TM run on Ba2Hf3O8 (barium hafnium oxide) (space group C2/m), (110) facet, 11.4 Å thick film (remark: doubtful: the result may have an error that comes from the set-up or the analysis) finished: calculated smallest direct gap = 2.704 eV
HISS run on GaAlS2Se (space group Cm), (010) facet, 11.2 Å thick film finished: electron affinity = 3.8 eV
DFT-PBEsol run on SrPdRuGe2 (strontium palladium ruthenium germanide) (space group I-4m2) finished: formation energy = -0.6 eV/atom
DFT-PBEsol run on SrAgIn intermetallic (space group P-62m) finished: elastic constant C33 = 70.67 GPa, elastic constant C44 = 29.84 GPa, Poisson's ratio (Hill average) = 0.282, longitudinal speed of sound in a polycrystal = 3.403 km/s, transverse speed of sound in a polycrystal = 1.875 km/s, elastic Debye temperature = 209.7 K
TM run on Pt3Bi2Se2 (platinum bismuth selenide) (space group I213), P_Se, site fraction 1/8 finished: density of states within about 0.4 eV of the Fermi level = 0.297 states/eV per atom
DFT (r2SCAN) run on InI2, (001) film, about 11 Å thick, with Br for the outermost I finished: electron affinity = 4.0 eV
WC run on La3ZnIn2 (space group P4/mmm), (101) surface, 10.8 Å film finished: density of states within about 0.2 eV of the Fermi level = 1.002 states/eV per atom
rVV10 run on NbPt3S8 (niobium platinum sulfide) (space group P-3m1) finished: elastic constant C33 = 36.47 GPa, elastic constant C44 = 16.48 GPa, highest zone-centre vibration of the computed cell = 328.4 cm⁻¹, Poisson's ratio (Hill average) = 0.291